Simulation summary

| Formula | System | Method | Remark | Result |
|---|---|---|---|---|
| gaseous B(SiCl3)Cl2⁺ | doublet, cation of: dichloro(trichlorosilyl)borane | ωB97X-D3(BJ) | - | B Hirshfeld charge 0.19 e; Hirshfeld charge on the trichlorosilyl ligand 0.52 e; Hirshfeld partial charge of each terminal Cl ligand at the B center 0.15 e; Hirshfeld spin population on the B atom 0.27; Hirshfeld spin population on the trichlorosilyl ligand 0.46; spin population (Hirshfeld) of each terminal chlorine attached to the central boron 0.13 |
| gaseous BCl2(NH2) | name: aminodichloroborane | ωB97X-D3(BJ) | - | B Hirshfeld charge 0.17 e; charge on each chlorine atom by Hirshfeld partitioning -0.10 e; stockholder (Hirshfeld) charge on the amido ligand 0.02 e |
| gaseous BH(CO)⁻ | doublet, anion of: carbonylhydridoboron | ωB97X-D3(BJ) | - | B Hirshfeld charge -0.31 e; H Hirshfeld charge -0.10 e; Hirshfeld charge on the CO ligand -0.59 e; Hirshfeld spin population on the B atom 0.47; Hirshfeld spin population on the H atom 0.03; integrated spin density on the CO ligand (Hirshfeld partitioning) 0.50 |
| gaseous BMe2(StBu)⁺ | doublet, cation of: (tert-butanethiolato)dimethylborane | ωB97X-D3(BJ) | - | B Hirshfeld charge 0.21 e; charge per CH3 ligand (Hirshfeld) 0.05 e; Hirshfeld charge on the tert-butanethiolato ligand 0.69 e; Hirshfeld spin population on the B atom 0.03; Hirshfeld fragment spin population per methyl ligand 0.04; Hirshfeld spin population on the tert-butanethiolato ligand 0.90 |
| gaseous BCl3(SMe2)⁺ | doublet, in loosely held pieces, cation of: trichloro(dimethyl sulfide)boron | ωB97X-D3(BJ) | - | B Hirshfeld charge 0.17 e; least positive chlorine partial atomic charge (Hirshfeld) -0.01 e; most positive chlorine Hirshfeld atomic charge 0.03 e; Hirshfeld spin population on the B atom 0.00; minimum Cl atomic spin population (Hirshfeld) 0.00; maximum Hirshfeld net spin (α − β) at any one chlorine centre 0.10 |
| gaseous BMe2(NEt2) | name: (diethylamino)dimethylborane | ωB97X-D3(BJ) | - | B Hirshfeld charge 0.16 e; charge per CH3 ligand (Hirshfeld) -0.09 e; Hirshfeld charge on the NEt2 ligand 0.01 e |
| gaseous BCl2(OH) | name: dichloro(hydroxy)borane | ωB97X-D3(BJ) | - | B Hirshfeld charge 0.22 e; least positive chlorine partial atomic charge (Hirshfeld) -0.09 e; most positive chlorine Hirshfeld atomic charge -0.07 e; Hirshfeld charge of the hydroxo ligand -0.06 e |
| gaseous BBr3(thf) | name: tribromo(tetrahydrofuran)boron | ωB97X-D3(BJ) | - | B Hirshfeld charge 0.06 e; least positive bromine partial atomic charge (Hirshfeld) -0.16 e; most positive bromine Hirshfeld atomic charge -0.14 e; Hirshfeld charge on the tetrahydrofuran ligand 0.39 e |
| gaseous BMe(NEtMe)⁺ | singlet, cation of: (ethylmethylamido)(methyl)boron | ωB97X-D3(BJ) | - | B Hirshfeld charge 0.41 e; q$_{Hirshfeld}$(CH₃) 0.17 e; q$_{Hirshfeld}$(NEtMe) 0.41 e |
| gaseous BH3(NCMe)⁻ | doublet, anion of: (acetonitrile)trihydridoboron | ωB97X-D3(BJ) | - | B Hirshfeld charge -0.13 e; Hirshfeld partial charge of each terminal H ligand at the B center -0.14 e; Hirshfeld charge on the acetonitrile ligand -0.45 e; Hirshfeld spin population on the B atom 0.05; spin population (Hirshfeld) of each terminal hydrogen attached to the central boron 0; Hirshfeld spin population on the acetonitrile ligand 0.93 |
| gaseous BCl(AsH3)⁺ | doublet, cation of: (arsine)chloroboron | ωB97X-D3(BJ) | - | B Hirshfeld charge 0.16 e; Cl Hirshfeld charge 0.13 e; Hirshfeld charge on the arsine ligand 0.71 e; Hirshfeld spin population on the B atom 0.70; Hirshfeld spin population on the Cl atom 0.12; Hirshfeld spin population on the arsine ligand 0.18 |
| gaseous BMe2(OH2)⁺ | singlet, cation of: aquadimethylboron | ωB97X-D3(BJ) | - | B Hirshfeld charge 0.31 e; charge per CH3 ligand (Hirshfeld) 0.07 e; Hirshfeld charge on the aqua ligand 0.55 e |
| gaseous B(tBu)Cl2⁺ | doublet, cation of: (tert-butyl)dichloroborane | ωB97X-D3(BJ) | - | B Hirshfeld charge 0.24 e; Hirshfeld partial charge of the t-Bu group 0.53 e; charge on each chlorine atom by Hirshfeld partitioning 0.11 e; Hirshfeld spin population on the B atom 0.20; Hirshfeld spin population on the tert-butyl ligand 0.63; Hirshfeld spin population on each Cl atom 0.09 |
| gaseous BMe(NEt2)⁻ | singlet, anion of: (diethylamido)(methyl)boron | ωB97X-D3(BJ) | more diffuse functions might bind the anion more; the ion is at best metastable | B Hirshfeld charge -0.39 e; q$_{Hirshfeld}$(CH₃) -0.28 e; Hirshfeld charge on the NEt2 ligand -0.33 e |
| gaseous B(CH2tBu)Cl2⁻ | doublet, anion of: dichloro(neopentyl)borane | ωB97X-D3(BJ) | - | B Hirshfeld charge -0.09 e; Hirshfeld charge on the neopentyl ligand -0.33 e; charge on each chlorine atom by Hirshfeld partitioning -0.28 e; Hirshfeld spin population on the B atom 0.61; Hirshfeld spin population on the neopentyl ligand 0.18; Hirshfeld spin population on each Cl atom 0.10 |
| gaseous BHI2⁺ | doublet, rearranged, cation of: diiodoborane | ωB97X-D3(BJ) | - | B Hirshfeld charge 0.16 e; H Hirshfeld charge 0.01 e; charge on each iodine atom by Hirshfeld partitioning 0.41 e; Hirshfeld spin population on the B atom 0.01; Hirshfeld spin population on the H atom 0.00; Hirshfeld spin population on each I atom 0.49 |